Computed values

Q: What does GGA-PBEsol give for Hf2SnC (R3m)?
A: The density of states within about 0.2 eV of the Fermi level is 0.352 states/eV per atom and the mean Fermi velocity is 6.194 10⁵ m/s.

Task: estimate the r²SCAN result for Sr2Al3GaS4Se4 (Pm).
Answer: static dielectric constant 8.7